DFT results

DFT-PBEsol run on SnAsF [#216], 3 GPa finished: mean atomic volume = 18.6 Å³ per atom
r2SCAN+D3(BJ) run on Al2PAs [#156] finished: mean atomic volume = 21.5 Å³ per atom